First-principles data

AlRu4Ta2Ti in P4/mmm, No. 123 / r²SCAN / a-axis length: 3.102 angstrom / lattice constant c: 12.29 angstrom / ρ: 11.81 g/cm³ / avg. NN distance rNN: 2.665 angstrom / smallest interatomic separation: 2.652 angstrom
Ge5Si in P2/m, No. 10 / r²SCAN / a-axis length: 6.892 angstrom / lattice parameter b: 3.983 angstrom / lattice constant c: 9.748 angstrom
Mn4WNb in F-43m, No. 216, molybdenum on the tungsten site (MoW), site fraction 1/4 / GGA-PBEsol / a-axis length: 6.669 angstrom / mean dopant–neighbour distance over the 16 closest atoms: 2.796 angstrom / change in average atomic volume: -0.032 %
MnZr3Sc3As2 in P31m, No. 157 / GGA-PBEsol / a-axis length: 7.393 angstrom / lattice constant c: 3.625 angstrom
AlB2-type NbB2 in P6/mmm, No. 191, platinum on the niobium site (PtNb), site fraction 1/8 / GGA-PBEsol / a-axis length: 3.086 angstrom / lattice constant c: 3.354 angstrom / mean dopant–neighbour distance over the 12 closest atoms: 2.505 angstrom / change in average atomic volume: 1.976 %
pyrite-type PdN2, calcium on the palladium site (CaPd), site fraction 1/8 / r²SCAN / a-axis length: 5.098 angstrom / mean dopant–neighbour distance over the 6 closest atoms: 2.389 angstrom / change in average atomic volume: 4.415 %
scheelite-type WBaO4, gadolinium on the barium site (GdBa), 25% Gd-doped / GGA-PBEsol / a-axis length: 5.510 angstrom / lattice constant c: 12.08 angstrom / mean dopant–neighbour distance over the 8 closest atoms: 2.485 angstrom / change in average atomic volume: -6.999 %
Cu2HgSiSe2Te2 in Fmm2 / r²SCAN / a-axis length: 8.436 angstrom / lattice parameter b: 8.491 angstrom / lattice constant c: 11.29 angstrom
orthorhombic CuGeO3 in Pmma, Co substituting for Ge, 1 in 6 / r2SCAN+rVV10 (remark: not the ground state) / a-axis length: 8.196 angstrom / lattice parameter b: 2.935 angstrom / lattice constant c: 4.778 angstrom / mean dopant–neighbour distance over the 4 closest atoms: 1.845 angstrom / change in average atomic volume: -1.351 %
Au2Zr in I4/mmm, No. 139, palladium on the gold site (PdAu), site fraction 1/18 / r²SCAN / a-axis length: 3.576 angstrom / lattice constant c: 8.756 angstrom / mean dopant–neighbour distance over the 10 closest atoms: 2.896 angstrom / change in average atomic volume: -0.472 %
ZrNbAlC in P63mc / r²SCAN / a-axis length: 3.193 angstrom / lattice constant c: 14.33 angstrom
CrB-type TaB, vanadium on the tantalum site, site fraction 1/14 / r²SCAN / a-axis length: 3.266 angstrom / lattice parameter b: 8.651 angstrom / lattice constant c: 3.141 angstrom / mean dopant–neighbour distance over the 7 closest atoms: 2.381 angstrom / change in average atomic volume: -1.215 %